Computed values

PET-MAD-S 1.6 (machine-learned potential) predicts that MgZn2S2Se [Imm2] has a softest optical mode frequency at q = 0 (negative if unstable) of 76.29 1/cm.
HSE06@PBE predicts that Al2BN3 [P3m1, #156] (at 4 GPa) has a calculated direct band gap of 6.100 eV.